Computed values

[MACE-MPA-0 (machine-learned potential)] Mg2Sn2Sr (I4/mmm), +2.4% uniaxial strain parallel to [110] (remark: without LO-TO splitting): top zone-centre optical mode = 224 cm⁻¹
[PBEsol] BaHfP2O8 (P-3m1): B0 = 72 GPa